Calculated properties

Task: estimate the r2SCAN with HSE06 band edges result for the PtSi/Si(110) contact, with Y segregation (remark: this method failed its lab check).
Answer: φBn 0.54 eV and φBp 0.58 eV

Q: What does r2SCAN+rVV10 with HSE06 band edges give for a film of cubic ZrN(100) on orthorhombic ScAlN2(010) [wurtzite (10-10)] (remark: this method failed a lab check: a barrier's change between two metals on one substrate)?
A: The φBn is 1.52 eV and the φBp is 2.69 eV.

Task: estimate the r2SCAN+rVV10 result for P-4m2 HgCdTe2(100) [zincblende (110)] on I41/a ZrGeO4(112).
Answer: separation work 0.63 J/m², shortest distance across the interface 2.20 Å and interface dipole Δ -0.60 eV

Q: What does r2SCAN+rVV10 give for Fm-3m LaS(100) on Pm-3m SrTl(110)?
A: The separation work is 0.85 J/m², the shortest distance across the interface is 2.93 Å and the contact potential difference Φ(LaS) − Φ(SrTl) is -1.18 eV.

Q: What does r2SCAN give for the VSi2/Si(111) contact, with Pt segregation?
A: The interface energy per unit area is 1.14 J/m².

Task: estimate the dielectric-dependent PBE0 result for the amorphous GaO1.09N0.27/InP interface (remark: a learned potential made the glass; this method failed its lab check).
Answer: calculated Eg of the dielectric 3.633 eV

Task: estimate the r2SCAN+rVV10 with HSE06 band edges result for monolayer WSSe (S side down) on Pt(111) (remark: this method failed a lab check: a barrier's change between two contacts, against spectra).
Answer: φBn 0.846 eV and φBp 1.084 eV

Q: What does r2SCAN+rVV10 give for the PtTe2/h-BN monolayer contact?
A: The rigid work of separation is 0.250 J/m², the monolayer–substrate separation is 3.62 Å, the WF of the contact is 4.380 eV and the ΔE_vac on adding the sheet is -0.221 eV.

Task: estimate the r2SCAN+rVV10 result for TiN(001)/Ti-terminated aluminium diboride-structured TiB2(0001).
Answer: ideal work of separation (W_sep) 3.15 J/m², effective work of adhesion min(W_sep, 2γ_metal) 3.15 J/m², wetting angle 40 deg and equilibrium interfacial distance d0 2.04 Å

Task: estimate the r2SCAN result for CoSi2(001)/Si(001) interface (sevenfold) with interstitial H (1.69×10¹⁴ per cm²) (remark: the contact is strongly strained; an idealized interface; this method failed its lab check).
Answer: interstitial site energy in the bulk-like region of Si, referenced to the main interfacial site 1.91 eV, E_rel of the interface interstitial vs. the main interface site 0.00 eV and relative energy of an interstitial in the bulk of CoSi2 (main interface site as zero) 0.99 eV

Q: What does r2SCAN+rVV10 give for RuAl(110)/Si-terminated A15-structured Mo3Si(110)?
A: The ideal work of separation (W_sep) is 4.17 J/m², the effective work of adhesion min(W_sep, 2γ_metal) is 4.17 J/m², the wetting angle is 57 deg and the equilibrium interfacial distance d0 is 1.83 Å.

Q: What does r2SCAN+rVV10 give for Pm-3m Ba3SnO(110) on P63/mmc MoS2(0001)?
A: The shortest distance across the interface is 3.05 Å and the interface dipole Δ is -2.91 eV.

Task: estimate the HSE06 with r2SCAN's spin-orbit shift result for the Mo0.75W0.25S2/WTeSe vdW heterojunction.
Answer: calculated Eg(WTeSe) 1.493 eV and calculated Eg(Mo0.75W0.25S2) 2.064 eV

Q: What does r2SCAN give for crystalline Zr3NbN4 in contact with amorphous HfSiO4, with 7 interfacial O atoms per nm² (remark: a learned potential made the glass; this method failed its lab check)?
A: The WF_eff is 4.936 eV.

Task: estimate the r2SCAN result for ErH2 on ZnO(0001).
Answer: interface energy per unit area -5.66 J/m²

Task: estimate the r2SCAN result for Ti dopant on the interfacial Ni site of the NiGe(010)/Ge(001) contact (1.55×10¹⁴ per cm²) (remark: the Fermi level reaches a band edge; an idealized interface; this method failed its lab check).
Answer: change in the conduction-band Schottky barrier with dopant segregation (doped − undoped) 0.00 eV

Q: What does r2SCAN+rVV10 give for cubic TiW(100) [bcc (100)]/cubic CoSi(100)?
A: The separation work is 4.73 J/m², the shortest distance across the interface is 2.45 Å and the contact potential difference Φ(TiW) − Φ(CoSi) is -0.59 eV.

Q: What does r2SCAN give for Nb3Hf on amorphous HfO2 (remark: a learned potential made the glass; this method failed a lab check: effective work function on HfO₂)?
A: The WF_eff is 3.700 eV.

Q: What does r2SCAN+rVV10 with HSE06 band edges give for In(101)/rhombohedral trifluoride-structured AlF3(11−20)?
A: The φBn is 0.88 eV.

Q: What does r2SCAN+rVV10 give for the WTe2/WTeS vdW heterojunction?
A: The interlayer binding energy per unit area is 17.89 meV Å⁻², the interlayer distance d is 3.609 Å and the interface dipole Δ is -0.138 eV.

Q: What does r2SCAN+rVV10 with HSE06 band edges give for Fd-3m LaRh2(100) on P4/nmm LaCuOS(001) (remark: this method failed a lab check: a barrier's change between two metals on one substrate)?
A: The φBn is 1.87 eV and the φBp is 0.99 eV.

Task: estimate the r2SCAN result for Si(110)/MoSi2(001) heterointerface with Bi atoms occupying Si sites (1.59×10¹⁴ per cm²) (remark: an idealized interface; this method failed its lab check).
Answer: electron Schottky barrier height 0.31 eV and p-type Schottky barrier height 0.47 eV

Q: What does r2SCAN+rVV10 with HSE06 band edges give for a tetragonal InGaP2(112) [zincblende (110)]/cubic MgAl2O4(110) junction?
A: The Ev(InGaP2) - Ev(MgAl2O4) is 3.48 eV and the Ec(InGaP2) - Ec(MgAl2O4) is -2.01 eV.

Task: estimate the r2SCAN result for amorphous Dy0.8Si0.2O1.6 on GaN (remark: a learned potential made the glass).
Answer: insulator density 7.271 g/cm^3 and electronic dielectric constant of the gate insulator 3.515